First-principles data

| crystal | case | theory | remark | segregation energy from a substitutional site in bulk Rh (negative if bound) [eV] |
|---|---|---|---|---|
| Mn solute at the Σ9(114)[11̄0] STGB in fcc Rh | substitutional at a Rh site 1.1 Å from the GB plane, one solute per 1.23 nm² | r2SCAN meta-GGA | this method missed its lab check | -0.17 |